{"compound": "Tl5InI6", "system": "sheet", "method": "PBEsol", "remark": "doubtful: it includes the strain energy of another functional's geometry", "ΔH_f [eV atom⁻¹]": -0.63}
{"compound": "Hg3Zn2CdS3Se3", "space_group": "No. 157", "system": "(10-10) slab, film 18.5 angstroms in thickness", "method": "LDA", "remark": "doubtful: it includes the strain energy of another functional's geometry", "surface energy σ [J/m2]": 0.45}
{"compound": "In2GaSb3", "space_group": "No. 44", "system": "(010) slab, film 6.8 angstroms in thickness", "method": "HSE03", "VBM depth below vacuum [eV]": 4.76}
{"compound": "HfWO5", "space_group": "No. 51", "system": "neutral W-on-Hf antisite (WHf), 28-atom supercell, referenced to the pure elements", "method": "vdW-DF2", "remark": "doubtful: it includes the strain energy of another functional's geometry", "E_f [eV]": 3.84}
{"compound": "ordered AlP0.375As0.625", "space_group": "No. 160", "system": "neutral missing Al atom (VAl) (site 8 of 8), simulation box of 48 atoms", "method": "PBE", "remark": "doubtful: the moment doesn't fit the electron count, so bands are partly filled on this k-mesh", "total magnetization of the cell [Bohr magnetons]": 1.211, "largest local magnetic moment (spin contribution) [Bohr magnetons]": 0.259}
{"compound": "W2TiMoO8", "space_group": "No. 8", "system": "N atom occupying an O lattice site (NO) (site 6 of 8), dopant: N, 4.17%", "method": "r2SCAN", "density of electronic states g(E) within roughly 0.4 eV on either side of the Fermi level [states/eV per atom]": 0.229}
{"compound": "W2Re", "system": "(001) slab, approximately 13 Å thick, {110} in cubic notation, with molybdenum replacing the outermost tungsten", "method": "LDA", "computed electronic band gap [eV]": 0.00}
{"compound": "Ta2NbC3", "space_group": "No. 12", "system": "W atom occupying a Nb lattice site (WNb), 1 out of 5", "method": "PW91", "density of electronic states g(E) within roughly 0.4 eV on either side of the Fermi level [states/eV per atom]": 0.345}
{"compound": "TiO2-II", "space_group": "Pbcn", "system": "(001) surface, 7.3 Å film", "method": "r2SCAN", "mean nearest-neighbor separation [Å]": 1.856, "separation of the film's two opposite outermost atomic planes [Å]": 6.430, "min. internuclear distance [Å]": 1.797}
{"compound": "Si4H", "system": "2D slab, Cl substitution at the outermost H sites", "method": "HSE06@PBE", "E_vac − E_CBM [eV]": 4.58}
{"compound": "Sb2STe2", "system": "sheet", "method": "PBE", "E_vac − E_CBM [eV]": 4.43}
{"compound": "Y4AgHg2In", "space_group": "No. 166", "system": "(11-20) slab, film 12.9 angstroms in thickness", "method": "r2SCAN", "mean nearest-neighbor separation [Å]": 3.121, "separation of the film's two opposite outermost atomic planes [Å]": 10.97, "min. internuclear distance [Å]": 2.992}
{"compound": "wurtzite gallium antimonide", "space_group": "No. 186", "system": "(10-10) slab, film 7.5 angstroms in thickness", "method": "PBEsol", "VBM depth below vacuum [eV]": 4.59, "observed": "GaSb (F-43m): ionisation energy = 4.76 eV"}
{"compound": "HfSiC2", "space_group": "No. 160", "system": "(11-20) slab, film 6.6 angstroms in thickness", "method": "HSE06@PBE", "VBM depth below vacuum [eV]": 4.20}
{"compound": "SrCu2Ge2", "space_group": "No. 139", "system": "(100) slab, film 4.2 angstroms in thickness", "method": "optB88-vdW", "remark": "doubtful", "density of electronic states g(E) within roughly 0.2 eV on either side of the Fermi level [states/eV per atom]": 0.605}
{"compound": "R-phase bismuth ferrite", "method": "B3LYP", "computed largest energy gap near the Fermi level [eV]": 3.625, "computed gap between the highest occupied and lowest unoccupied levels [eV]": 3.625, "largest local magnetic moment (spin contribution) [Bohr magnetons]": 4.040, "observed": "ordered moment = 3.8 μB (for Fe, approximate)"}